{"formula": "PtAg3Yb4Sb4", "sg": "P-43m, #215", "xc": "LAK", "remark": "doubtful: it includes the strain energy of another functional's geometry", "ΔH_mix relative to YbPtSb (F-43m) and YbAgSb (F-43m) [meV/atom]": 8.925}